* CsNaH2O2 in Pm: DFT-PBEsol electron effective mass 0.49 m_e
* YGaN2 in P3m1: SCAN electron effective mass 0.15 m_e
* ordered Sc0.5Al0.5N in Cm, biaxially strained by -0.5% in the (010) plane: SCAN electron effective mass 1.10 m_e
* AsPF10 in P-1: PBE+D3 electron effective mass 1.55 m_e
* NaLiTaNbO6 in R3, +3.6% biaxial strain in the (0001) plane: DFT-PBE (remark: doubtful: the result may have an error that comes from the set-up or the analysis) electron effective mass 1.15 m_e
* Ba3CaH8 in Pm-3m: DFT-PBE electron effective mass 0.54 m_e
* ScGaB2N4 in P-42m, under uniaxial strain of +1.6% in the [110] direction: SCAN electron effective mass 0.98 m_e
* Ti3N2O3 in Cmc21, under biaxial strain of +2.4% in the (001) plane, other dimensions fixed: DFT-PBE electron effective mass 1.75 m_e